Calculated properties

Compound  Symmetry  Method  Result  experiment
RbCs3Te2  Pmc21, No. 26  HSE06  calculated direct gap Eg^dir 2.58 eV  -
FeNa2SiS4  I-4, No. 82  HSE06  calculated direct gap Eg^dir 3.45 eV  -
VScBO4  Pnma, No. 62  HSE06  calculated direct gap Eg^dir 3.51 eV; crystallographic density Dx 4.11 g/cc  -
Tl3SbSe3  R3m, No. 160  HSE06  calculated direct gap Eg^dir 0.74 eV; calculated E_gap with SO coupling 0.48 eV  -
SnAgLa3S7  P63, No. 173  HSE06  calculated direct gap Eg^dir 3.13 eV; calculated E_gap with SO coupling 2.93 eV; crystallographic density Dx 5.04 g/cc; energy relative to competing phases -23 meV atom⁻¹  density = 5.158 g/cm³ (hexagonal, X-ray density)
InKP2S7  C2, No. 5  HSE06  calculated direct gap Eg^dir 3.20 eV  -
Th(TeO3)2  P21/c  HSE06  calculated direct gap Eg^dir 5.06 eV; calculated E_gap with SO coupling 4.97 eV  -
LiVO2  C2/m  HSE06  calculated direct gap Eg^dir 2.99 eV  -